First-principles data

According to DFT-HSE06, lithium replacing gallium in hexagonal V₂GaC (P6₃/mmc, no. 194) (1 in every 8 substituted) has a DOS within ~0.4 eV of EF of 0.388 states/eV per atom.

At the DFT-PBEsol level, triclinic ZnCd₃As₄O₁₄ (P1, no. 1) (remark: doubtful: the cell and its end members may not have kept one structure) shows a mixing enthalpy with respect to P-1 Zn₂As₂O₇ and P-1 Cd₂As₂O₇ of 0.239 meV per atom.

According to vdW-DF2, a (110) slab of triclinic Ag₂PdSnF₈ (P-1, no. 2) (t_film = 3.7 Å) has a conduction band minimum below the vacuum level of 5.8 eV.

At the DFT-HSE06 level, monoclinic Ti₂IrO₅ (C2/m, no. 12) (remark: doubtful: it includes the strain energy of another functional's geometry) shows a formation energy per atom of -2.2 eV/atom.

According to DFT-r2SCAN, In2SnGeO7 (Cm) has a hole effective mass (harmonic mean over directions) of 2.016 m_e and a mixing enthalpy with respect to C2/m In₂Ge₂O₇ and C2/m In₂Sn₂O₇ of -8.318 meV per atom.

Measurements on ZnAl2Se4 (I-4) find a band gap of 3.5 eV (single crystal, 298 K). According to DFT-HSE06, tetragonal ZnAl₂Se₄ (P-42m, no. 111) has a theoretical widest band gap in the vicinity of the Fermi level of 3.096 eV and a theoretical HOMO-LUMO gap of 3.096 eV.

According to HSE12, bismuth replacing selenium in hexagonal WSSe (P-6m2, no. 187) (12.5% Bi doping) has a theoretical HOMO-LUMO gap of 0.000 eV.

When CdBr2 (R-3m) is measured, the band gap is 4.47 eV. According to HSE06+D3, 4H-CdBr₂ has a theoretical direct band gap of 4.093 eV and a hole effective mass (harmonic mean over directions) of 1.056 m_e.

At the DFT-r2SCAN level, tetragonal PdTi₂Ge₂ (P4/mbm, no. 127) shows a unit-cell parameter a of 6.449 Å, a c-axis lattice parameter of 3.783 Å, a ρ of 7.332 g/cm³, a ⟨dNN⟩ of 2.522 Å and a shortest interatomic distance of 2.448 Å.

At the r2SCAN+D4 level, a (100) slab of tetragonal RbCuFCl₂ (I4/mcm, no. 140) (t_film = 7.3 Å) (remark: doubtful: the k-mesh, or the interpolation on it, may be too coarse) shows a DOS within ~0.2 eV of EF of 0.215 states/eV per atom.

At the r2SCANh level, InAl2NP2 (Imm2) shows an average volume per atom of 18 Å³ per atom.

According to DFT-HSE06, tetragonal Hf₅Fe₄Al (P4/mmm, no. 123) (remark: doubtful) has a spin polarisation near the Fermi level of 35.29 %.

At the DFT-PBEsol level, the (100) surface of BZrN2Cl (I-4m2) (5.9 Å film) shows a surface energy of 0.8 J m⁻².

According to DFT-PBEsol, monoclinic Cs₂RbCr₃Se₆ (Cm, no. 8) has a net magnetization of 0.8 μB per atom.

According to HSE03, Mn substituting for Ti (15-fold site) in Ti5Sn3 (P63/mcm) (1 in 20) has a DOS within ~0.4 eV of EF of 0.568 states/eV per atom, a spin polarisation near the Fermi level of 1.95 %, a net spin magnetization integrated over the cell of 4.591 μB and a largest on-site spin moment of 4.365 μB.

According to BEEF-vdW, orthorhombic TaAu₂ (Cmmm, no. 65) has a theoretical E_gap of 0.0 eV.